Calculated properties

Calculations on a surface Si atom (bonded to 3 Si, and to C of the adsorbate; 0.4 Å below the adsorbate-free surface's top heavy atom) beside intact adsorbed HCOOH on bare Si(100), with buckled dimers (p(2×2)) (coverage 0.85 per nm²) with r2SCAN ΔSCF on r2SCAN+rVV10 geometries (remark: at best metastable, as a reacted form is lower) yield a core-level Si 2p3/2 binding energy (from the vacuum level of the adsorbate-free surface, calibrated to one measured line) of 103.98 eV, a core-level Si 2p3/2 binding-energy shift (relative to the substrate's own line) of -0.27 eV, an initial-state part of the Si 2p3/2 shift (relative to the substrate's own line) of -0.41 eV and a final-state (screening) part of the Si 2p3/2 shift (relative to the substrate's own line) of 0.14 eV.
Calculations on a surface Si atom (bonded to 3 O, and to O of the adsorbate; 1.3 Å below the adsorbate-free surface's top heavy atom) beside reacted butanal (inserted into a surface Si-O bond) on amorphous SiO<sub>2</sub> surface at a coverage of 4.1 OH per nm² (adsorption density 0.69 nm⁻²) with HSE06 ΔSCF on r2SCAN+rVV10 geometries (remark: its lab check passed, but had no case like this; one small patch, and a learned potential made the glass; the surface is metastable, as it has a lower form; other products may be lower) yield a core-level Si 2p3/2 binding energy (from the vacuum level of the adsorbate-free surface, calibrated to one measured line) of 109.01 eV and a core-level Si 2p3/2 binding-energy shift (relative to the substrate's own line) of 0.10 eV.